Calculated properties

InGaZnO4 in the amorphous phase, O atom (bonded to 1 Ga and 2 Zn; 3.41 Å from the defect) at an O vacancy (charge 0; the missing O was bonded to 3 In and 1 Zn; nearest metals Zn at 1.6 Å, In at 2.0 Å, In at 2.3 Å, In at 2.5 Å and Zn at 3.0 Å)
functional: LAK on r2SCAN geometries
remark: such values missed their lab check; a learned potential made the glass
quadrupole coupling C_Q of ¹⁷O: 3.36 MHz